According to r2SCAN+rVV10, the reaction NH3(g) → NH2* + H* (dissociative adsorption; NH2 goes to the Ga atom and H to the N atom) at two bonded surface atoms (bare Ga and bare N) on clean GaN(10-10), with one In atom in the nearest like top site that isn't bonded to the site (1.32 nm² cell) (remark: the adsorbed state is at another site) has a ZPE contribution to the surface reaction barrier E_a, referenced to the adsorbed reactant of -0.14 eV and a change in the pre-reaction adsorption energy on including ZPE of 0.11 eV.

According to r2SCAN meta-GGA, a +2 charged peroxide defect (self-trapped holes) in melt-quenched amorphous InGaZnO4 (3 K/ps) (localized within a few Å of an O site at the valence band maximum, originally coordinated by one Ga (1.80 Å) and two Zn (1.91, 1.98 Å)) (remark: a learned potential made the glass; not checked against measurements, and a related check on crystals missed; a single hole may be bound too weakly; one site in one model; the holes would rather be in the valence band) has an effective correlation energy U of 0.16 eV.

At the RPBE//rev-vdW-DF2 level, CHNH2* on the Ni-terminated δ-Ni2Si(100) surface (axes b < a < c) (remark: the same calculation in rev-vdW-DF2 missed its lab check) shows a reaction energy to form it from the gases CH4, NH3 and H2 of 1.87 eV.

At the ωB97M-V without VV10//ωB97X-D3(BJ) level, gaseous GaMe2(vinyl) (name: dimethyl(vinyl)gallium) (remark: not checked against measurements) shows a mean static electronic polarisability of 12.0 Å^3.

At the DFT (PBEsol) level, substitutional P (PAl) in aluminum [Fm-3m, #225] (remark: not checked against measurements) shows a relative formation energy of P (most stable site = 0) of 0.00 eV.

At the r2SCAN-D4//ωB97X-D3(BJ) level, the bimolecular gas-phase abstraction step SiCl3 + TiCl4 → SiCl4 + TiCl3 (remark: the same calculation in ωB97M-V missed its lab check on activation energies) shows an enthalpic barrier at 298 K from infinitely separated reactants along the doublet reaction path of 1.6 kJ mol⁻¹.

At the harmonic transition-state theory on optB88-vdW//rev-vdW-DF2 level, the reaction Ru(EtCp)2* → Ru(cyclo[C(CHCH3)CHCHCHCH])(EtCp)* + H* on Ru(0001) precovered with 7.5 O per nm² (slab cell with a surface area of 1.59 nm²) (remark: the same calculation in rev-vdW-DF2 missed its lab check on clean surfaces' barriers; the barrier may be too high, as the path starts above the reactants' lowest state; may be too fast, as any rise to the separated fragments isn't counted) shows a log10(k_f/s⁻¹) at 200 °C of 4.6, a log10(k_f/s⁻¹) at 300 °C of 6.1 and a log10(k_f/s⁻¹) at 400 °C of 7.1.

According to HSE06 hybrid DFT, a Ga atom occupying an In lattice site (GaIn) in bixbyite indium oxide (In site surrounded by 6 O atoms averaging 2.18 Å away, m_tot(q = +1) = 1 μB, m_tot(q = 0) = 0 μB) (remark: such barriers missed their lab check, and real ones can be far lower) has a classical barrier for electron capture at charge state +1 (configuration-coordinate diagram) of 0.23 eV.

According to r2SCAN+rVV10, the reaction H(surface) + 1/2 Cl2(g) → Cl(surface) + 1/2 H2(g) on Si0.5Ge0.5(100)-(2×1), one H per dimer atom, with 4.9 H per nm² then replaced by Cl (1.23 nm² slab cell) (remark: this method missed its lab check on metals; one random arrangement of the alloy) has an integral reaction energy at this coverage, averaged from zero coverage of -1.73 eV.

According to r2SCAN+rVV10, SiH3 on hydroxylated monoclinic ZrO2(-111) with 4.5 bridging OH per nm² (molecular adsorbate, areal density 0.75 nm⁻²) (remark: a bond of the surface opens) has a closest bonding distance of adsorbate H to surface Zr of 2.07 angstrom, a closest bonding distance of adsorbate Si to surface O of 1.79 angstrom and a largest change in Si–H bond distance upon adsorption of 0.144 angstrom.

At the PW6B95-D3(BJ)//ωB97X-D3(BJ) level, the gas-phase silylation reaction YCl3 + SiH4 → Y(SiH3)Cl2 + HCl (remark: not checked against measurements) shows a 298 K reaction enthalpy of 227.1 kJ mol⁻¹.

According to CCSD(T)//ωB97X-D3(BJ), the gas-phase dissociation GeMe2 → GeMe + CH3 (remark: not checked against measurements; a structure keeps a stray imaginary mode) has an energy required to break the bond at T = 0 K of 2.74 eV.

According to optB88-vdW//rev-vdW-DF2, HCOO(ads) → HCO(ads) + O(ads) on the Mo(321) surface (remark: not checked against measurements) has a reaction energy for separately adsorbed reactants and products of -1.14 eV.

According to transition-state theory on ωB97M-V//r2SCAN+rVV10, ethanol adsorbed on amorphous Ta2O5 with 4.7 OH/nm² (in-plane cell area 1.27 nm²) (remark: not checked against measurements; one patch of a glass that a learned potential made; the slab has a lower form) has an Arrhenius activation energy of molecular desorption at 250 °C of 1.12 eV, a log10[k_des,mol (s⁻¹)] at 150 °C of 3.7, a log10[k_des,mol (s⁻¹)] at 250 °C of 6.2, a log10[k_des,mol (s⁻¹)] at 350 °C of 8.0 and a log10[k_des,mol (s⁻¹)] at 450 °C of 9.2.

At the rev-vdW-DF2 level, few-layer MoS2 (5 layers, stacked AbA BaB AbA BaB AbA) (registry given bottom first, anions in caps) (remark: not checked against measurements) shows a lattice constant (fixed at the monolayer value) of 3.163 angstrom, an interlayer binding energy per unit area per interface of 22.77 meV/Å², a ΔV (top vacuum − bottom vacuum) of 0.0 mV and a vertical electric polarisation P_2D (upwards taken as positive) of 0.000 pC/m.

At the CCSD(T)-corrected RPA+rSE//r2SCAN+rVV10 level, adsorbed PH3 on amorphous SiO2 at an OH coverage of 4.1 groups per nm² (molecular adsorbate, areal density 0.69 nm⁻²) (remark: not checked against measurements; one small patch, and a learned potential made the glass; the surface is metastable, as it has a lower form) shows a ΔE_ads (negative means binding) of -0.43 eV.